Simulation summary

RPBE run on La4ZnTe3 (Pm-3m), (100)-oriented surface finished: RPBE adsorption energy of N = -1.01 eV
r2SCAN run on CuInPb2 (Ccce) finished: formation enthalpy = 0.0 eV atom⁻¹